First-principles data

crystal, symmetry, functional, volume [Å³ per atom]
LaNi2Sb2, #129, r²SCAN, 20
MgMo2N3, #166, r²SCAN, 10